Simulation summary

| Compound | Theory | net change in energy since the start [eV] |
|---|---|---|
| Si: silicon with 1 As added and 3 Si removed, in charge state −1, structure 2e1715 | PBEsol | -0.75 |